Computed values

SrAu5Zn (space group I-4m2) was studied in r2SCAN meta-GGA (remark: doubtful), where its average DOS within approximately ±0.2 eV of the Fermi level equals 0.353 states/eV per atom.
Within LAK, V$_3$S$_4$Se$_2$ (space group P3m1, No. 156) is found to have an average DOS within approximately ±0.2 eV of the Fermi level of 0.439 states/eV per atom, a spin polarisation near the Fermi level of 86.92 % and a maximum atom-resolved spin moment of 1.242 Bohr magnetons.
Within DFT (PBEsol), Ru4Al3Ge (space group P4/mmm) is found to have an average DOS within approximately ±0.2 eV of the Fermi level of 0.706 states/eV per atom, a VRH shear modulus G of 102.6 GPa, a Young's modulus E in the Hill approximation of 267.2 GPa, an elastic tensor component C$_{11}$ of 364.4 GPa, an elastic tensor component C$_{12}$ of 160.4 GPa and an elastic tensor component C$_{13}$ of 152.9 GPa.
HfNi$_5$Al$_4$ (space group P4/mmm, No. 123) was studied in r2SCAN meta-GGA, where its average DOS within approximately ±0.2 eV of the Fermi level equals 0.575 states/eV per atom.
LiMoOsAl (space group F-43m, No. 216) ((001) plane strained biaxially by +2.4%) was studied in r2SCAN+SOC, where its average DOS within approximately ±0.2 eV of the Fermi level equals 0.103 states/eV per atom, its strain energy per atom equals 13.36 meV per atom and its mean in-plane normal stress in the tension-positive convention equals 6.428 GPa.
Within HSE06 hybrid DFT, Pd8Zn (space group I4/mmm) is found to have an average DOS within approximately ±0.2 eV of the Fermi level of 0.761 states/eV per atom.
Ir2InPb (space group P4/mmm) (on the lattice of Ir2InGa) was studied in DFT (PBEsol), where its average DOS within approximately ±0.2 eV of the Fermi level equals 0.324 states/eV per atom.
TiIr (space group Cmmm, No. 65) (+1.5% biaxial strain parallel to (001), zero out-of-plane strain) was studied in GAM, where its average DOS within approximately ±0.2 eV of the Fermi level equals 0.880 states/eV per atom, its average Fermi velocity equals 3.485 10⁵ m/s, its strain energy per atom equals 7.685 meV per atom and its mean in-plane normal stress in the tension-positive convention equals 7.130 GPa.
Within WC, V$_7$Mo (space group I4/mmm, No. 139) is found to have an average DOS within approximately ±0.2 eV of the Fermi level of 1.573 states/eV per atom.
PtIn$_2$ (space group Fm-3m, No. 225) (+2.25% strain applied along the [110] axis) was studied in SCAN+rVV10, where its average DOS within approximately ±0.2 eV of the Fermi level equals 0.360 states/eV per atom, its average Fermi velocity equals 11.72 10⁵ m/s, its strain energy per atom equals 3.962 meV per atom and its uniaxial stress (tension positive) equals 3.131 GPa.
CaFe$_2$Al$_3$ (space group P4/mmm, No. 123) was studied in r2SCAN+SOC, where its average DOS within approximately ±0.2 eV of the Fermi level equals 0.519 states/eV per atom, its maximum atom-resolved spin moment equals 2.375 Bohr magnetons and its maximum magnitude of the site-projected orbital moment equals 0.063 Bohr magnetons.
ZnAl$_3$ (space group Cmmm, No. 65) was studied in PBEsol+D3(BJ), where its average DOS within approximately ±0.2 eV of the Fermi level equals 0.321 states/eV per atom and its average Fermi velocity equals 12.11 10⁵ m/s.
Within rev-vdW-DF2, Ca2AgSn (space group Fm-3m) is found to have an average DOS within approximately ±0.2 eV of the Fermi level of 0.435 states/eV per atom and an average Fermi velocity of 5.688 10⁵ m/s.
Within HSE06 hybrid DFT, HfRh2Zn (space group Fm-3m) (on the lattice of HfAu2Zn) is found to have an average DOS within approximately ±0.2 eV of the Fermi level of 0.204 states/eV per atom and an average Fermi velocity of 4.462 10⁵ m/s.
Within AM05+SOC, LaAlSi (space group P-6m2, No. 187) (same cell size and shape as LaAlGe) is found to have an average DOS within approximately ±0.2 eV of the Fermi level of 0.196 states/eV per atom.
Ta2Si (space group I4/mcm) (+2.4% uniaxial strain along [100]) was studied in DFT (PBEsol), where its average DOS within approximately ±0.2 eV of the Fermi level equals 0.556 states/eV per atom, its strain energy per atom equals 6.486 meV per atom and its uniaxial stress (tension positive) equals 5.603 GPa.
Within optB88-vdW, V3N (space group P6322) (on the lattice of Co3N) is found to have an average DOS within approximately ±0.2 eV of the Fermi level of 0.982 states/eV per atom.
Within r2SCAN+rVV10+SOC, Lu$_2$RuNi$_3$ (space group R-3m, No. 166) ((10-10) plane strained biaxially by -1.2%) is found to have an average DOS within approximately ±0.2 eV of the Fermi level of 0.894 states/eV per atom.
La$_2$Al$_2$S (space group R-3m, No. 166) (same cell size and shape as La$_2$Al$_2$Se) was studied in HSE06 hybrid DFT, where its average DOS within approximately ±0.2 eV of the Fermi level equals 0.314 states/eV per atom.
Within DFT-LDA, MgTaCo$_2$ (space group P4/mmm, No. 123) ((001) plane strained biaxially by -0.8%) is found to have an average DOS within approximately ±0.2 eV of the Fermi level of 0.888 states/eV per atom, an average Fermi velocity of 2.637 10⁵ m/s and a maximum atom-resolved spin moment of 0.000 Bohr magnetons.
Within DFT (PBEsol), TaSiC2 (space group P63mc) is found to have an average DOS within approximately ±0.2 eV of the Fermi level of 0.357 states/eV per atom, a VRH shear modulus G of 96.68 GPa, a Young's modulus E in the Hill approximation of 251.4 GPa, an elastic tensor component C$_{11}$ of 392.4 GPa, an elastic tensor component C$_{12}$ of 118.8 GPa and an elastic tensor component C$_{13}$ of 112.9 GPa.
TiRu2Ge (space group Fm-3m) (+3.6% shear strain between [110] and [001]) was studied in LAK, where its average DOS within approximately ±0.2 eV of the Fermi level equals 0.016 states/eV per atom.
Ag$_3$CuAl$_4$ (space group P4/mmm, No. 123) (same cell size and shape as Ru$_3$CuAl$_4$) was studied in AM05, where its average DOS within approximately ±0.2 eV of the Fermi level equals 0.308 states/eV per atom.
Within HSE06 hybrid DFT, Zr4CN2O (space group P2/m) is found to have an average DOS within approximately ±0.2 eV of the Fermi level of 0.246 states/eV per atom.